At the rev-vdW-DF2 level, an ordered monolayer of the carboxylic acid C19H38O2 (R-COOH → RCOO* + H*, R = octadecyl, H* on a surface anion) on bare rutile GeO2(110) (3.74 molecules per nm², 2 per cell) (remark: this kind of calculation missed its lab check; sensitive to the slab's thickness; such tilts were far too large) shows a mean tilt of the tails from the surface normal of 48.5 degrees.